{"compound": "bare W(110) surface", "system": "band of the umbrella of CH3 bonded to N (mixed with the antisymmetric deformation of CH3 bonded to Si and W; 2 modes per cell) at the reacting site after the step SiMe3(NMe2) → SiMe3* + NMe2*, simulation cell of 1.1 nm²", "method": "PBEsol", "remark": "not checked against measurements; the product may have lower forms", "infrared intensity (per cell, field normal to the surface) [km/mol]": 1.9}
{"compound": "SiC", "space_group": "P63mc", "system": "interstitial Li at the single Shockley stacking fault (3,1) on (0001), 4H polytype, Zhdanov numbers counted towards the Si face, charge +1", "method": "r²SCAN (VASP)", "Bader charge of Li (on the lowest site near the fault's middle) [e]": 0.8, "shortest Li-C distance (on the lowest site near the fault's middle) [Å]": 1.889}